DFT results

compound & method & remark & result \\
\hline
a-Te49Se39Si12 & r2SCAN+rVV10 & a learned potential made the glass & mass density (ρ) 4.786 g/cm³; Young's modulus (Y) 15.7 GPa; average coordination number Z 2.31; bond length (mean) 2.541 angstrom; E_form -0.0656 eV atom⁻¹ \\
a-Se50Sb35Sn15 & r2SCAN+rVV10 & a learned potential made the glass & mass density (ρ) 5.478 g/cm³; Young's modulus (Y) 23.7 GPa; average coordination number Z 2.79; bond length (mean) 2.739 angstrom; E_form -0.197 eV atom⁻¹ \\
amorphous Pb50Ba40Te10 oxide & r2SCAN meta-GGA & a learned potential made the glass & εs 15.0 \\
a-SiO2-Al2O3 (molar ratio 97.4:2.6) & r2SCAN with HSE06's shift & a learned potential made the glass & calculated E_Tauc 7.57 eV; refractive index n at λ = 633 nm 1.469 \\
a-Bi2O3–Ta2O5–HfO2 (30.5 mol% Bi2O3, 25.8 mol% Ta2O5, 43.8 mol% HfO2) & r2SCAN with HSE06's shift & a learned potential made the glass & calculated E_Tauc 4.03 eV; refractive index n at λ = 633 nm 2.232 \\
a-SiO2–Al2O3–ZrO2 (68.2 mol% SiO2, 17.6 mol% Al2O3, 14.1 mol% ZrO2) & r2SCAN meta-GGA & a learned potential made the glass & εs 5.78 \\
a-SiO2–K2O–Na2O (68.4 mol% SiO2, 19.7 mol% K2O, 11.8 mol% Na2O) & r2SCAN meta-GGA & a learned potential made the glass & εs 5.96 \\
a-Si0.72Zr0.22Mg0.06O1.05N0.59 & r2SCAN meta-GGA & a learned potential made the glass & εs 8.98 \\
amorphous Ge21Sb13Se40Te26 & r2SCAN+rVV10 & a learned potential made the glass & mass density (ρ) 4.918 g/cm³; Young's modulus (Y) 17.3 GPa; average coordination number Z 2.57; bond length (mean) 2.555 angstrom; E_form -0.105 eV atom⁻¹ \\
a-Si0.62Y0.22Al0.16O1.21N0.4 & r2SCAN meta-GGA & a learned potential made the glass & εs 8.87 \\
a-H45C25Si20O10 (mass density 2.290 g cm⁻³) & r2SCAN+rVV10 & a learned potential made the glass & Young's modulus (Y) 126 GPa; bond length (mean) 1.776 angstrom; E_form -0.476 eV atom⁻¹; scalar pressure 11 GPa \\
a-B37H32N31 (mass density 2.618 g cm⁻³) & r2SCAN meta-GGA & a learned potential made the glass & εs 8.14 \\
a-La0.6Zr0.4O1.46N0.16 & r2SCAN meta-GGA & a learned potential made the glass & εs 25.7 \\
a-SiO2-TiO2 (molar ratio 91:9) & r2SCAN meta-GGA & a learned potential made the glass & E_form -2.926 eV atom⁻¹ \\
amorphous As50Se25Te25 & r2SCAN meta-GGA & a learned potential made the glass & εs 15.0 \\
Ca59Zr20Ti16P5 metallic glass & r2SCAN meta-GGA & a learned potential made the glass & mass density (ρ) 2.573 g/cm³; average coordination number Z 12.0; bond length (mean) 3.552 angstrom; E_form 0.0543 eV atom⁻¹ \\